First-principles data

Task: estimate the r²SCAN result for rhombohedral ErBi3O6 (space group R-3) (remark: 4f moments left out).
Answer: magnetic moment 0.00 μ_B/atom

Task: estimate the HSE result for InSbTe (space group Pnma).
Answer: calculated VBM–CBM gap 1.02 eV